formula, system, functional, remark, result
bare C54-TiSi2(001), "C atom (bonded to 4 C) of intact adsorbed dicobalt hexacarbonyl tert-butylacetylene, coverage 0.64 per nm²", r²SCAN ΔSCF on r²SCAN+rVV10 geometries, "not checked against measurements; the thin slab distorts; the surface is metastable, as it has a lower form; partly dissociated, with a bond stretched by over 18%; a charge-transfer final state, so the main line may lie higher", "core-level C 1s binding-energy shift (relative to C bonded to 4 C in gaseous CCTBA, after adding the adsorbate-free surface's work function) -2.24 eV; final-state (screening) part of the C 1s shift (relative to C bonded to 4 C in gaseous CCTBA, after adding the adsorbate-free surface's work function) -1.47 eV"
clean β-Si3N4(0001) slab, "C atom (in C6H17N2Si; bonded to 3 H and Si) of reacted SiMe2(NMe2)2 (split into C6H17N2Si (on N and Si) and H (on N)), coverage 0.67 × 10¹⁴ cm⁻²", HSE06 ΔSCF on r²SCAN+rVV10 geometries, "not checked against measurements; the surface is metastable, as it has a lower form; other products may be lower", C 1s binding energy shift relative to C bonded to 3 H and one Si in gas-phase SiMe2(NMe2)2 0.39 eV
nitrided SiO2/4H-SiC (polar faces), C atom (bonded to 2 H at 1.08 to 1.10 Å and 2 Si at 1.96 to 1.99 Å; bonded to the added H; 0.7 Å into the amorphous SiO2 from the interface at the Si face (0001) of 4H-SiC) at interstitial H (charge +1; 1.1 Å into the amorphous SiO2 from the interface at the Si face (0001) of 4H-SiC) in a stack, r²SCAN ΔSCF on HSE06 geometries, atoms' shifts narrowly missed their lab check; one small model of the interface, C 1s binding energy shift with respect to the same atom without the defect 0.51 eV
"Mo(110), with half a layer of O in threefold hollows (2×1)", "C atom (in C4H10O3P; bonded to 2 H and 2 C; one of 2 alike) of reacted BuPO3H2 (split into C4H10O3P (on Mo) and H (on O)), coverage 0.55 per nm²", r²SCAN ΔSCF on r²SCAN+rVV10 geometries, not checked against measurements; other products may be lower, "core-level C 1s binding-energy shift (relative to C bonded to 2 H and 2 C in gaseous BuPO3H2, a mean over 2 such atoms, after adding the adsorbate-free surface's work function) -0.59 eV; initial-state part of the C 1s shift (relative to C bonded to 2 H and 2 C in gaseous BuPO3H2, a mean over 2 such atoms, after adding the adsorbate-free surface's work function) 0.50 eV; final-state (screening) part of the C 1s shift (relative to C bonded to 2 H and 2 C in gaseous BuPO3H2, a mean over 2 such atoms, after adding the adsorbate-free surface's work function) -1.09 eV"
bare (10-10) face of GaN, "C atom (in CH3; bonded to 3 H, and to Ga of the surface; one of 2 alike) of reacted AlMe3 (split into CH3Al (on Ga and N) and 2 × CH3 (on Ga)), coverage 1.01 × 10¹⁴ cm⁻²", HSE06 ΔSCF on r²SCAN+rVV10 geometries, not checked against measurements; other products may be lower, ΔEB(C 1s) relative to gaseous Me3Al (reference C bound to 3 H and Al) -1.12 eV
"hydroxylated monoclinic (-111) HfO2 with surface densities of 2.3 × 10¹⁴ cm⁻² terminal OH, 2.3 × 10¹⁴ cm⁻² bridging OH and 2.3 × 10¹⁴ cm⁻² H2O", "C atom (bonded to 3 H and C; C-C 1.48 Å) of intact adsorbed acetylacetone (enol), coverage 0.76 × 10¹⁴ cm⁻²", PBEsol ΔSCF on r²SCAN+rVV10 geometries, "not checked against measurements; at best metastable, as a reacted form is lower", "C 1s core-level shift (CLS) referenced to the C atom bonded to 3 H and one C, 1.49 Å from the adjacent heavy atom, in an isolated acetylacetone molecule 0.16 eV"
"chlorinated rutile TiO2(110), with 2.6 terminal Cl and 2.6 bridging Cl per nm²", "C atom (bonded to 3 H and C) of intact adsorbed EtSH, coverage 0.87 per nm²", r²SCAN ΔSCF on r²SCAN+rVV10 geometries, not checked against measurements, shift in carbon 1s binding energy from that of C bonded to 3 H and C in ethyl mercaptan vapor -0.22 eV; initial-state part of the C 1s shift (relative to C bonded to 3 H and C in gaseous EtSH) 1.08 eV; final-state (screening) part of the C 1s shift (relative to C bonded to 3 H and C in gaseous EtSH) -1.30 eV
"AlN(0001) with three NH2 and one NH3 per four outermost Al atoms, one on each", "C atom (bonded to 2 H, C and Al; one of 3 alike) of intact adsorbed AlEt3, coverage 1.00 × 10¹⁴ cm⁻²", PBEsol ΔSCF on r²SCAN+rVV10 geometries, not checked against measurements; the slab has an unscreened polarization field, "C 1s binding energy shift relative to C bonded to 2 H, C and Al in gas-phase triethylaluminum -2.29 eV"
clean α-Al2O3(0001), "C atom (bonded to 3 H and C; one of 4 alike) of intact adsorbed Zr(NEtMe)4, coverage 0.73 × 10¹⁴ cm⁻²", PBEsol ΔSCF on r²SCAN+rVV10 geometries, not checked against measurements, core-level C 1s binding-energy shift relative to C bonded to 3 H and C in gaseous Zr(NEtMe)4 -0.19 eV
"SiO2(101) (α-cristobalite, single SiOH: 4.9 nm⁻²)", "C atom (in a molecule with no bond to the surface; bonded to 2 H and 2 C; one of 2 alike) of intact adsorbed BuOH, coverage 0.61 × 10¹⁴ cm⁻²", PBEsol ΔSCF on r²SCAN+rVV10 geometries, not checked against measurements, "core-level C 1s binding-energy shift (relative to C bonded to 2 H and 2 C in gaseous BuOH, a mean over 2 such atoms) -0.23 eV"
bare (110) face of RuAl, "C atom (bonded to H, 2 C and Ru; one of 3 alike) of intact adsorbed (2,4-dimethylpentadienyl)(ethylcyclopentadienyl)ruthenium, coverage 1.00 × 10¹⁴ cm⁻²", PBEsol ΔSCF on r²SCAN+rVV10 geometries, "not checked against measurements; partly dissociated, with a bond stretched by over 18%", "core-level C 1s binding-energy shift (relative to C bonded to H, 2 C and Ru in gaseous Ru(EtCp)(dmpd), a mean over 3 such atoms, after adding the adsorbate-free surface's work function) -0.48 eV"
Ru(0001)-(2×2) with 0.25 ML of O in hcp sites, "C atom (in C6H6, which has no bond to the surface; bonded to H and 2 C; one of 6 alike) of reacted (benzene)(1,3-cyclohexadiene)ruthenium (split into C6H8Ru (on O and Ru) and C6H6 (with no bond to the surface)), coverage 0.99 × 10¹⁴ cm⁻²", r²SCAN ΔSCF on r²SCAN+rVV10 geometries, "not checked against measurements; other products may be lower; a charge-transfer final state, so the main line may lie higher", "core-level C 1s binding-energy shift (relative to C bonded to H, 2 C and Ru in gaseous Ru(C6H6)(chd), a mean over 6 such atoms, after adding the adsorbate-free surface's work function) -0.87 eV; final-state (screening) part of the C 1s shift (relative to C bonded to H, 2 C and Ru in gaseous Ru(C6H6)(chd), a mean over 6 such atoms, after adding the adsorbate-free surface's work function) -1.71 eV"
4H-silicon carbide, "Pd_Si, 4H polytype, charge +2, on the Si site with 4 C at 1.89 to 1.90 Å, atom: C with 3 Si at 1.90 Å and 1 Pd at 2.02 Å, 2.0 Å from the defect", r²SCAN ΔSCF, "such values missed their lab check; less sure, as charge may have moved towards the hole", carbon 1s core-electron binding energy minus its value at the same site in the defect-free lattice 1.45 eV; C 1s core-level binding energy shift relative to the average over C sites in the perfect crystal 1.47 eV; screening contribution to the C 1s binding-energy shift with respect to the corresponding site in the pristine crystal -0.75 eV
bare Cu2O(111), "C atom (in C11H19O2; bonded to H and 2 C) of reacted 2,2,6,6-tetramethyl-3,5-heptanedione (enol) (split into C11H19O2 (on Cu) and H (on O)), coverage 0.81 per nm²", r²SCAN ΔSCF on r²SCAN+rVV10 geometries, "not checked against measurements; another termination may be more stable; the surface is metastable, as it has a lower form; includes a rearrangement of the slab; other products may be lower; less sure, as electrons probably drifted into a level that the hole pulls down", core-level C 1s binding-energy shift (relative to C bonded to H and 2 C in gaseous Hthd) -0.51 eV; final-state (screening) part of the C 1s shift (relative to C bonded to H and 2 C in gaseous Hthd) -1.52 eV
pristine W(110), "C atom (bonded to 3 H and N; C-N 1.44 Å; one of 4 alike) of intact adsorbed Sn(NMe2)4, coverage 0.88 × 10¹⁴ cm⁻²", r²SCAN ΔSCF on r²SCAN+rVV10 geometries, "not checked against measurements; at best metastable, as a reacted form is lower", "C 1s BE shift vs. C bonded to 3 H and N in Sn(NMe2)4(g) (WF of adsorbate-free surface added) -1.01 eV; C 1s initial-state CLS (vs. C bonded to 3 H and N in gas-phase TDMASn, adsorbate-free surface work function added) 0.89 eV; final-state (screening) part of the C 1s shift (relative to C bonded to 3 H and N in gaseous Sn(NMe2)4, after adding the adsorbate-free surface's work function) -1.90 eV"
pristine Ir(111), "C atom (bonded to 3 H and B, and to Ir of the surface; one of 3 alike) of intact adsorbed BMe3, coverage 0.98 × 10¹⁴ cm⁻²", r²SCAN ΔSCF on r²SCAN+rVV10 geometries, "not checked against measurements; at best metastable, as a reacted form is lower", "core-level C 1s binding-energy shift (relative to C bonded to 3 H and B in gaseous BMe3, after adding the adsorbate-free surface's work function) -0.69 eV; initial-state part of the C 1s shift (relative to C bonded to 3 H and B in gaseous BMe3, after adding the adsorbate-free surface's work function) 2.38 eV; final-state (screening) part of the C 1s shift (relative to C bonded to 3 H and B in gaseous BMe3, after adding the adsorbate-free surface's work function) -3.07 eV"
hydroxylated (111) surface of bixbyite-type In2O3 with a bridging OH coverage of 3.4 nm⁻², "C atom (in C9H21O3Ti; bonded to 3 H and C; one of 6 alike) of the adsorbed product of the step O-H* + Ti(OiPr)4 → O-Ti(OiPr)3* + iPrOH, coverage 0.56 × 10¹⁴ cm⁻²", HSE06 ΔSCF on r²SCAN+rVV10 geometries, not checked against measurements; the product may have lower forms, core-level C 1s binding-energy shift (relative to C bonded to 3 H and C in gaseous Ti(OiPr)4) -0.75 eV
hydroxylated (001) surface of monoclinic ZrO2 with 7.5 bridging OH groups per nm², "C atom (in C9H24N3Zr; bonded to 3 H and C; one of 3 alike) of the adsorbed product of the step O-H* + Zr(NEtMe)4 → O-Zr(NEtMe)3* + HNEtMe, coverage 0.93 × 10¹⁴ cm⁻²", PBEsol ΔSCF on r²SCAN+rVV10 geometries, not checked against measurements; the product may have lower forms, core-level C 1s binding-energy shift relative to C bonded to 3 H and C in gaseous Zr(NEtMe)4 -0.50 eV
bare 2×2 adatom–rest-atom reconstructed (111) face of Si, "C atom (bonded to O and 2 C, and to Si of the surface) of intact adsorbed acetylacetone (enol), coverage 0.65 × 10¹⁴ cm⁻²", PBEsol ΔSCF on r²SCAN+rVV10 geometries, "not checked against measurements; the real surface's full reconstruction is left out; at best metastable, as a reacted form is lower", "ΔBE(C 1s) vs. C bound to O and 2 C in Hacac(g), with bonds of 1.25, 1.43 and 1.50 Å to heavy atoms -2.14 eV"
"fully oxygen-covered TiN(111), with the O adatoms extending the N sublattice and a third of them carrying H", "C atom (bonded to 2 F, and to O and Ti of the surface) of intact adsorbed CF2, coverage 1.08 × 10¹⁴ cm⁻²", r²SCAN ΔSCF on r²SCAN+rVV10 geometries, "not checked against measurements; an idealized termination; at best metastable, as a reacted form is lower", "shift in C 1s core ionisation energy (binding energy plus adsorbate-free surface work function) relative to carbon attached to 2 F in CF2 gas -5.90 eV; initial-state C 1s binding energy shift (vs. C bound to 2 F in gaseous CF2, work function of the adsorbate-free surface added) -1.19 eV; final-state (FS) term of the C 1s CLS (ref. C bound to 2 F in CF2 gas, adsorbate-free surface WF added) -4.71 eV"
pristine Cu(111), "C atom (in C2H6N; bonded to 3 H and N; one of 2 alike) of the adsorbed product of the step Ta(NMe2)5 → Ta(NMe2)4* + NMe2*, coverage 1.14 × 10¹⁴ cm⁻²", RPBE ΔSCF on r²SCAN+rVV10 geometries, not checked against measurements; the product may have lower forms; the hole is probably overscreened in this small cell, C 1s XPS chemical shift vs. C bonded to 3 H and N in gas-phase Ta[N(CH3)2]5 (adsorbate-free surface work function added) -0.67 eV
clean Ge(100)-p(2×2) surface with asymmetric dimers, "C atom (in C6H18HfN3; bonded to 3 H and N; C-N 1.45 Å; one of 2 alike) of the adsorbed product of the step Hf(NMe2)3* → Hf(NMe2)2* + NMe2* (earlier: Hf(NMe2)4 dissociates at its bond to NMe2), coverage 0.78 × 10¹⁴ cm⁻²", PBEsol ΔSCF on r²SCAN+rVV10 geometries, not checked against measurements; the product may have lower forms, "core-level shift of C 1s, referenced to C bonded to 3 H and N in isolated Hf(NMe2)4, mean of 8 such atoms -0.50 eV"
"Si0.5Ge0.5(100) with all dimers as OH–Si–Ge–H, alternating in orientation along the row", "C atom (in C5H13AlO; bonded to 3 H and Al; one of 2 alike) of reacted AlMe2(OiPr) (turned into C5H14AlO2 (with OH from the slab, on Si)), coverage 0.82 × 10¹⁴ cm⁻²", PBEsol ΔSCF on r²SCAN+rVV10 geometries, not checked against measurements; one random arrangement of the alloy; other products may be lower, shift in C 1s binding energy from that of C bonded to 3 H and Al in dimethylaluminum isopropoxide (DMAI) vapor -1.77 eV
"hydroxylated β-Ga2O3(010), with 5.8 terminal OH and 5.8 bridging OH per nm²", "C atom (in CH3O3S; bonded to 3 H and S) of the adsorbed product of the step OH* + MeSO3H → O3SMe* + H2O, coverage 0.73 per nm²", PBEsol ΔSCF on r²SCAN+rVV10 geometries, not checked against measurements; the product may have lower forms, C 1s core-level shift relative to C bonded to 3 H and S in gas-phase MeSO3H -1.50 eV
pristine Co(0001), "C atom (bonded to H, 2 C and Mo; C-C 1.45 to 1.46 Å, C-Mo 2.23 Å) of intact adsorbed Mo(C6H6)2, coverage 1.19 × 10¹⁴ cm⁻²", PBEsol ΔSCF on r²SCAN+rVV10 geometries, "not checked against measurements; partly dissociated, with a bond stretched by over 18%", "core-level C 1s binding-energy shift (relative to C bonded to H, 2 C and Mo in gaseous Mo(C6H6)2, after adding the adsorbate-free surface's work function) -1.08 eV"
"bare (010) surface of NiSi (space group Pnma, b < a and b < c)", "C atom (in C6H18N3Sn; bonded to 3 H and N; one of 6 alike) of reacted Sn(NMe2)4 (split into C6H18N3Sn (on Ni and Si) and C2H6N (on Si)), coverage 0.44 × 10¹⁴ cm⁻²", r²SCAN ΔSCF on r²SCAN+rVV10 geometries, "not checked against measurements; the thin slab distorts; the surface is metastable, as it has a lower form; other products may be lower", "C 1s BE shift vs. C bonded to 3 H and N in Sn(NMe2)4(g) (WF of adsorbate-free surface added) -0.61 eV; C 1s initial-state CLS (vs. C bonded to 3 H and N in gas-phase TDMASn, adsorbate-free surface work function added) 1.53 eV; final-state (screening) part of the C 1s shift (relative to C bonded to 3 H and N in gaseous Sn(NMe2)4, after adding the adsorbate-free surface's work function) -2.14 eV"
hydroxylated hexagonal La2O3(0001) (10.0 OH/nm²), "C atom (in C7H11NZr; bonded to 3 H and N; one of 2 alike) of the adsorbed product of the step O-H* + O-Zr(C5H5)(NMe2)2* → (O)2Zr(C5H5)(NMe2)* + HNMe2 (earlier: ZrCp(NMe2)3 binds at O-H and loses NMe2 as HNMe2), coverage 0.83 × 10¹⁴ cm⁻²", HSE06 ΔSCF on r²SCAN+rVV10 geometries, "not checked against measurements; one of several forms of this termination; the surface is metastable, as it has a lower form; the product may have lower forms; a little less sure, as it converged slowly", ΔBE(C 1s) relative to C bound to 3 H and N in CpZr(NMe2)3 vapor -1.75 eV
bare MgO(100), "C atom (in C5HF6O2; bonded to O and 2 C; one of 2 alike) of reacted hexafluoroacetylacetone (enol) (split into C5HF6O2 (on Mg) and H (on O)), coverage 0.71 per nm²", PBEsol ΔSCF on r²SCAN+rVV10 geometries, "not checked against measurements; other products may be lower; less sure, as electrons probably drifted into a level that the hole pulls down", "core-level C 1s binding-energy shift (relative to C bonded to O and 2 C in gaseous Hhfac, a mean over 2 such atoms) -2.24 eV"
"bare cubic TaN(100), distorted", "C atom (bonded to 3 H and C; one of 2 alike) of intact adsorbed acetylacetone (enol), coverage 0.65 per nm²", RPBE ΔSCF on r²SCAN+rVV10 geometries, "not checked against measurements; the thin slab distorts; the surface is metastable, as it has a lower form; the slab is probably too thin, so it may be 0.4 eV off; at best metastable, as a reacted form is lower", "core-level C 1s binding-energy shift (relative to C bonded to 3 H and C in gaseous Hacac, a mean over 2 such atoms, after adding the adsorbate-free surface's work function) -2.46 eV"
amorphous Ta2O5 with a surface OH density of 4.7 nm⁻², "C atom (in C8H24N4Ta; bonded to 3 H and N; one of 8 alike) of the adsorbed product of the step O-H* + Ta(NMe2)5 → O-Ta(NMe2)4* + HNMe2, coverage 0.79 × 10¹⁴ cm⁻²", PBEsol ΔSCF on r²SCAN+rVV10 geometries, "not checked against measurements; one small patch, and a learned potential made the glass; the surface is metastable, as it has a lower form; the product may have lower forms", shift of the C 1s binding energy relative to C bonded to 3 H and N in gaseous Ta(NMe2)5 -0.98 eV
bare GaAs(110), "C atom (in C2H6N; bonded to 3 H and N; one of 2 alike) of the adsorbed product of the step Hf(NMe2)4 → Hf(NMe2)3* + NMe2*, coverage 0.74 per nm²", HSE06 ΔSCF on r²SCAN+rVV10 geometries, not checked against measurements; the product may have lower forms, "core-level shift of C 1s, referenced to C bonded to 3 H and N in isolated Hf(NMe2)4, mean of 8 such atoms -0.94 eV"
pristine Pd(111), "C atom (in CH3; bonded to 3 H, and to Pd of the surface; one of 2 alike) of reacted GaMe3 (split into CH3Ga (on Pd) and 2 × CH3 (on Pd)), coverage 0.95 × 10¹⁴ cm⁻²", RPBE ΔSCF on r²SCAN+rVV10 geometries, not checked against measurements; other products may be lower, "C 1s CLS (ref.: C bonded to 3 H and Ga in GaMe3 gas, WF of adsorbate-free surface added) -1.55 eV"